DFT results

| Crystal | Space group | Functional | Longitudinal acoustic velocity (polycrystalline average) [km s⁻¹] | Speed of sound (shear waves, polycrystal) [km s⁻¹] | θD from elastic constants [K] |
|---|---|---|---|---|---|
| Sr₂LaYO₈ | Cm, #8 | GGA-PBEsol | 4.744 | 2.266 | 307.1 |